Simulation summary

DFT (r2SCAN) gives a (V_O + 2H) defect near the interface of SiO$_2$ on the polar surfaces of GaN (depth 2.5 Å in a-SiO$_2$ from interface 1 with the Ga face (0001) of GaN) (remark: one site in one model; the defect moves or rebonds away from this site; this method missed its lab check) a relaxed O-H bond length, charge +2 of 1.000 Å, a harmonic ν(O-H) at charge state +2 of 3137 cm⁻¹, an anharmonically corrected O-H stretching frequency, q = +2 of 2814 cm⁻¹, a harmonic O-D stretch wavenumber at charge state +2 of 2283 cm⁻¹ and an O-D local vibrational mode (LVM) frequency with anharmonic correction, charge state +2 of 2115 cm⁻¹.
DFT (r2SCAN) predicts that the oxygen-vacancy–hydrogen complex near the interface of m-HfO$_2$(001) grown on a-SiO$_2$ (located in the monoclinic-phase HfO$_2$, 1.5 Å off interface #1) (remark: one site in one model; the passivant doesn't stay bonded at the defect; the defect moves or rebonds away from this site; its depth differs with its charge; this method missed its lab check) has a relaxed O-H bond length, charge +3 of 0.969 Å, a harmonic ν(O-H) at charge state +3 of 3727 cm⁻¹, an anharmonically corrected O-H stretching frequency, q = +3 of 3563 cm⁻¹, a harmonic O-D stretch wavenumber at charge state +3 of 2713 cm⁻¹ and an O-D local vibrational mode (LVM) frequency with anharmonic correction, charge state +3 of 2625 cm⁻¹.
DFT (r2SCAN) gives V_O–2H complex near the interface of a-SiO$_2$ on a-InGaZnO$_4$ (at a depth of 2.2 Å in amorphous InGaZnO$_4$ from interface 2) (remark: one site in one model; the passivant doesn't stay bonded at the defect; this method missed its lab check) a relaxed O-H bond length, charge +4 of 0.980 Å, a harmonic ν(O-H) at charge state +4 of 3446 cm⁻¹, an anharmonically corrected O-H stretching frequency, q = +4 of 3176 cm⁻¹, a harmonic O-D stretch wavenumber at charge state +4 of 2509 cm⁻¹ and an O-D local vibrational mode (LVM) frequency with anharmonic correction, charge state +4 of 2367 cm⁻¹.
DFT (r2SCAN) predicts that a complex of hydrogen with silicon-site boron close to where HfO$_2$ meets (001)-oriented Si (0.0 Å into amorphous HfO$_2$ from interface 1, the upper Si(001) face against HfO$_2$) (remark: one site in one model; the passivant doesn't stay bonded at the defect; this method missed its lab check) has a relaxed O-H bond length, charge +2 of 0.966 Å, a harmonic ν(O-H) at charge state +2 of 3722 cm⁻¹, an anharmonically corrected O-H stretching frequency, q = +2 of 3528 cm⁻¹, a harmonic O-D stretch wavenumber at charge state +2 of 2710 cm⁻¹ and an O-D local vibrational mode (LVM) frequency with anharmonic correction, charge state +2 of 2607 cm⁻¹.
DFT (r2SCAN) predicts that substitutional carbon (C_O) with additional hydrogen near the a-HfO$_2$/a-In$_2$O$_3$ heterointerface (at a depth of 6.4 Å in amorphous In$_2$O$_3$ from interface 1) (remark: one site in one model; this method missed its lab check) has a relaxed O-H bond length, charge +7 of 0.982 Å, a harmonic ν(O-H) at charge state +7 of 3374 cm⁻¹, an anharmonically corrected O-H stretching frequency, q = +7 of 3072 cm⁻¹, a harmonic O-D stretch wavenumber at charge state +7 of 2456 cm⁻¹ and an O-D local vibrational mode (LVM) frequency with anharmonic correction, charge state +7 of 2298 cm⁻¹.
DFT (r2SCAN) predicts that Ge_3≡Ge• + OH near the SiO$_2$/Ge(001) interface (located in Ge, interface 2 at a distance of 1.0 Å) (remark: one site in one model; its depth differs with its charge; this method missed its lab check) has a relaxed O-H bond length, charge 0 of 0.972 Å, a harmonic ν(O-H) at charge state 0 of 3571 cm⁻¹, an anharmonically corrected O-H stretching frequency, q = 0 of 3321 cm⁻¹, a harmonic O-D stretch wavenumber at charge state 0 of 2600 cm⁻¹ and an O-D local vibrational mode (LVM) frequency with anharmonic correction, charge state 0 of 2468 cm⁻¹.